DFT results

When Ti$_3$PdZn$_4$ (Pmmn) is calculated with r²SCAN, the magnetization M is 0.00 Bohr magnetons per atom.
We ran r²SCAN on EuGa (C2/m) and found that its mean Eu Bader volume is 22.5 Å3 and its mean Ga Bader volume is 29.2 Å3.
We ran r²SCAN on Ba2Ga2Al3 (C2/m) and found that its volume-specific absorption cross-section σ$_{abs}$/V of a small sphere in H₂O (400–700 nm) is 13 μm²/μm³ and its volume-specific absorption cross-section σ$_{abs}$/V of a small sphere in H₂O (700–1350 nm) is 5.0 μm²/μm³.
When Ag$_5$Cu$_3$HP$_4$O$_{16}$ (C2/c) is calculated with r2SCAN+U, the mean Ag Bader volume is 18.1 Å3, the mean Cu Bader volume is 10.2 Å3, the mean H Bader volume is 1.0 Å3, the mean P Bader volume is 2.8 Å3 and the mean O Bader volume is 13.2 Å3.
When NiAuGe$_2$ (P-3m1) is calculated with r²SCAN, the shear modulus μ is 39.6 GPa, the Young's modulus E is 108 GPa, the Poisson ratio is 0.36, the ρ is 10.3 g/cc, the inverse volume compressibility is 127 GPa and the universal anisotropy factor A$_U$ is 0.45.
When MnAs$_2$O$_6$ (P-31m) is calculated with r2SCAN+U, the manganese 3d occupation number per atom is 5.1, the normalized first moment of the occupied Mn 3d projected density of states about the VBM is -1.90 eV, the arsenic 4s occupation number per atom is 0.7, the normalized first moment of the occupied As 4s projected density of states about the VBM is -10.53 eV, the arsenic 4p occupation number per atom is 1.2 and the normalized first moment of the occupied As 4p projected density of states about the VBM is -6.44 eV.
When ScIrPdSn (F-43m) is calculated with r²SCAN, the colour parameter L* is 70, the a* coordinate in CIELAB color space is -2, the b* is 1 and the chroma C* is 2.
We ran r²SCAN on WMo$_2$ (I4/mmm) and found that its plasma frequency ω$_p$ is 7.73 eV, its square root of the mean-square Fermi velocity is 8.61 ×10⁵ m/s, its λ × ρ$_0$ is 7.46 ×10⁻¹⁶ Ω m², its lowest free-carrier plasma energy is 7.61 eV, its ħω_p (max) is 7.97 eV and its resistivity scaling figure of merit ρλ for the best axis is 6.79 ×10⁻¹⁶ Ω m².